According to r2SCAN ΔSCF, the metal atom (of those within 4 Å) whose 1s level changes most at interstitial H (charge +1) in amorphous InGaZnO4 (cooled at 270 K/ps) (remark: not checked against measurements; a learned potential made the glass; some sites include a lasting rearrangement of the glass) has a 1σ spread of the Ga 2p core-level binding-energy shift over 12 sites where that atom is Ga of 0.21 eV, a 1σ spread of the In 3d core-level binding-energy shift over 8 sites where that atom is In of 0.25 eV and a 1σ spread of the Zn 2p core-level binding-energy shift over 12 sites where that atom is Zn of 0.30 eV.